Simulation summary

Task: estimate the PBEsol on HSE06 geometries result for a defect pair of carbon on a lattice site and antimony on a lattice site in diamond cubic Si (charge 0, spin 1/2, about C3v symmetry, nucleus: Sb with 3 Si at 2.57 to 2.58 Å and 1 C at 2.58 Å, part of the defect, 2.58 Å from the atom with the most spin).
Answer: ¹²¹Sb NQCC -154 MHz and spin-up minus spin-down electron count in the atom's Voronoi cell 0.112 electrons

Task: estimate the PBEsol on HSE06 geometries result for antimony replacing silicon in sinoite (Si2N2O) (charge 0, spin 1/2, about C1 symmetry, nucleus: Sb with 1 O at 1.98 Å and 3 N at 1.99 to 2.02 Å, part of the defect and with the most spin).
Answer: ¹²¹Sb NQCC 141 MHz and spin-up minus spin-down electron count in the atom's Voronoi cell 0.351 electrons

Q: What does PBEsol on HSE06 geometries give for antimony replacing zinc in zincite (ZnO) (charge +2, spin 1/2, about C3v symmetry, nucleus: Sb with 4 O at 1.99 Å, part of the defect and with the most spin) (remark: this charge is never the stable one)?
A: The ¹²¹Sb NQCC is -26.0 MHz and the spin-up minus spin-down electron count in the atom's Voronoi cell is 0.190 electrons.